Calculated properties

| Crystal | Space group | Functional | Result |
|---|---|---|---|
| SbPO2F6 | #2 | r²SCAN+rVV10 | electron band mass 0.99 m_e |
| CaAg3Te3 | #148 | r²SCAN+rVV10 | spectral reflectance R(λ) at 450 nm 25 %; spectral reflectance R(λ) at 550 nm 17 %; spectral reflectance R(λ) at 633 nm 11 %; spectral reflectance R(λ) at 650 nm 10 % |
| Ac2Fe2Si2C | #12 | r²SCAN | heat of formation -0.4 eV atom⁻¹ |
| SnH6C2OSF2 | #2 | r²SCAN+rVV10 | shear modulus μ 7.7 GPa; Young's modulus (Y) 19.1 GPa; Poisson's ratio ν 0.25; theoretical density 2.64 g/cc; bulk modulus of elasticity 12.6 GPa; universal elastic anisotropy (AU) 0.56 |